- C14H10BrN3 [Cc]: r2SCAN+rVV10 average Bader volume of C 10.6 Å³, average Bader volume of H 6.4 Å³, average Bader volume of N 15.9 Å³, average Bader volume of Br 38.2 Å³
- trigonal Ba₃CaTe₂O₉ [P3̄m1]: DFT (r2SCAN) wavelength of the dip in reflectivity 530 nm, dip reflectance 6 %
- cubic K₃HPo [Pm3̄m]: hybrid DFT (HSE06) theoretical E_g 3.37 eV
- orthorhombic TaO₂Cl [Cmcm]: r2SCAN+rVV10 shifted to the HSE06 gap direct optical absorption onset E_onset at 1 μm⁻¹ 3.97 eV, theoretical absorption edge offset above E_g 0.36 eV, direct optical absorption onset E_onset at 10 μm⁻¹ 4.36 eV, direct contribution to the absorption coefficient at 589 nm 0.00 per μm, maximum theoretical PV efficiency for a 0.5-micrometer-thick absorber (direct absorption only) 0.2 %